Crystal  Case  Method  Remark  Result
C at an asymmetric GB (Σ75, 52.2°, (3 -4 0)/(2 -11 10)) in RuAl (CsCl prototype)  lowest-energy configuration found, 1.5 solute atoms/nm²  LAK + Landauer transport  the same calculation in r2SCAN missed its lab check on pure metals' clean boundaries  solute-induced increase in specific grain boundary resistance 0.189 fΩ m²; ASR (area-specific resistance) 1.60 fΩ m²; average reflection probability R for electrons incident from the (3 -4 0) grain 68.4 %; average reflection probability R for electrons incident from the (2 -11 10) grain 68.6 %; Landauer conductance per unit area 0.4275 ×10¹⁵ S/m²
interstitial C at the Σ11 (113)[1-10] symmetric tilt grain boundary in fluorite CoSi2  1.07 solute atoms per nm²  PBEsol + Landauer transport  the same calculation in r2SCAN missed its lab check on pure metals' clean boundaries; may not be converged  solute-induced increase in specific grain boundary resistance 0.16 fΩ m²; ASR (area-specific resistance) 2.03 fΩ m²; mean electron reflectivity 62.2 %; Landauer conductance per unit area 0.3063 ×10¹⁵ S/m²
Al-doped Σ3 (112)[1-10] symmetric tilt grain boundary of fcc Cu  taking the place of copper atoms, 3.19 solute atoms per square nanometre  PBEsol + Landauer transport  the same calculation in r2SCAN missed its lab check on pure metals' clean boundaries; may not be converged  solute-induced increase in specific grain boundary resistance 0.069 fΩ m²; ASR (area-specific resistance) 0.173 fΩ m²; mean electron reflectivity 16.3 %; Landauer conductance per unit area 0.9438 ×10¹⁵ S/m²
Zn at a (10-12)[1-210] STGB in hcp Ru  taking the place of ruthenium atoms, 1.46 solute atoms per square nanometre  PBEsol + Landauer transport  the same calculation in r2SCAN missed its lab check on pure metals' clean boundaries; may not be converged  solute-induced increase in specific grain boundary resistance 0.011 fΩ m²; ASR (area-specific resistance) 0.556 fΩ m²; mean electron reflectivity 49.1 %; Landauer conductance per unit area 0.8830 ×10¹⁵ S/m²
substitutional Mg on the Al site at the Σ5(310)[001] symmetric tilt grain boundary of CsCl-type NiAl  solute coverage 1.29 atoms/nm²  r²SCAN + Landauer transport  this method missed its lab check on pure metals' clean boundaries; may not be converged  solute-induced increase in specific grain boundary resistance -0.006 fΩ m²; ASR (area-specific resistance) 0.568 fΩ m²; mean electron reflectivity 36.2 %; Landauer conductance per unit area 0.6379 ×10¹⁵ S/m²
H at the coherent Σ3 (112)[1-10] twin STGB of Mo (bcc)  interstitial solute, areal density 1.37 nm⁻²  LAK + Landauer transport  the same calculation in r2SCAN missed its lab check on pure metals' clean boundaries  solute-induced increase in specific grain boundary resistance 0.012 fΩ m²; ASR (area-specific resistance) 0.679 fΩ m²; mean electron reflectivity 43.9 %; Landauer conductance per unit area 0.6469 ×10¹⁵ S/m²
titanium impurity at the Σ5 (310)[001] symmetric tilt boundary in fcc iridium  taking the place of iridium atoms, 1.07 solute atoms per square nanometre  r²SCAN + Landauer transport  this method missed its lab check on pure metals' clean boundaries; may not be converged  solute-induced increase in specific grain boundary resistance 0.055 fΩ m²; ASR (area-specific resistance) 0.844 fΩ m²; mean electron reflectivity 63.3 %; Landauer conductance per unit area 0.7500 ×10¹⁵ S/m²
Ni substituting for Si at the (011) twin boundary in C54 TiSi2  0.88 solute atoms per nm², with a the shortest axis and c the longest  r²SCAN + Landauer transport  this method missed its lab check on pure metals' clean boundaries; may not be converged  solute-induced increase in specific grain boundary resistance 0.314 fΩ m²; ASR (area-specific resistance) 1.14 fΩ m²; mean electron reflectivity 41.1 %; Landauer conductance per unit area 0.3604 ×10¹⁵ S/m²
B-doped Σ9 (114)[1-10] symmetric tilt grain boundary in bcc W  interstitial solute, areal density 2.35 nm⁻²  r²SCAN + Landauer transport  this method missed its lab check on pure metals' clean boundaries; may not be converged  solute-induced increase in specific grain boundary resistance -0.080 fΩ m²; ASR (area-specific resistance) 1.25 fΩ m²; mean electron reflectivity 52.0 %; Landauer conductance per unit area 0.4175 ×10¹⁵ S/m²